When In₂WO₄ [P3̄m1, #164] is calculated with r²SCAN with independent particles and HSE06's gap, at long wavelengths, the static birefringence Δn (IPA) is 0.099 and the static refractive index in the independent-particle approximation is 2.17.